According to HSE06, barium orthotitanate (Ba<sub>2</sub>TiO<sub>4</sub>) in Fmm2, No. 42 has a calculated bandgap of 3.63 eV.

According to HSE06, Ba2MgSe3 in Pnma has a calculated bandgap of 2.85 eV.